Computed values

Crystal  Space group  Theory  Lowest ω_opt(Γ) (< 0 if imaginary) [cm-1]
ordered SrZr₀.₅Ti₀.₅O₃  I4/m  PBEsol  -31.64